DFT results

| crystal | symmetry | case | theory | remark | result |
|---|---|---|---|---|---|
| 3C-silicon carbide | F-43m | vacancy–N complex (Va_Si–N_C), 3C, charge state -1, point group C3v | HSE06 at r2SCAN's lattice | - | ⟨d(N–Si)⟩ over 3 Si neighbors of the defect N 1.769 Å |
| H-terminated Si(100)-(2×1) with one H per dimer atom | - | reaction Si-H* + InMe2(dmp) → Si-InMe(dmp)* + CH4 (ligand exchange on a hydrogen-ended surface; dmp = 3-dimethylaminopropyl), lateral cell size 1.18 nm² | RPBE//r2SCAN+rVV10 | not checked against measurements; includes a rearrangement after desorption | desorption energy of the gaseous byproduct -0.63 eV |
| beta-silicon nitride | - | Tc incorporated on the Si sublattice, total magnetic moment 2 μB for q = +1 and 1 μB for q = 0 | r2SCAN | such values missed their lab check | Franck–Condon shift d_FC in charge state +1, from the geometry of charge state 0 0.56 eV; Huang–Rhys factor for lattice relaxation after the charge-state change 0 → +1, evaluated in charge state +1 9.2; effective mode energy in charge state +1, one-dimensional +1/0 configuration coordinate 46 meV; Franck–Condon shift d_FC in charge state 0, from the geometry of charge state +1 0.56 eV; Huang–Rhys factor for lattice relaxation after the charge-state change +1 → 0, evaluated in charge state 0 9.2; effective mode energy in charge state 0, one-dimensional +1/0 configuration coordinate 47 meV |
| adsorbate-free AlN(10-10) | - | etch step (*F)(*NH)AlF2 → the surface without it + AlF3(g) (AlF3 leaving; once the site has reacted with 3 HF), 0.93 nm² slab model | r2SCAN+rVV10 | not checked against measurements; it's only for a move to another site; the initial surface has a lower form | reaction energy to the pre-desorption adsorbed state -1.18 eV |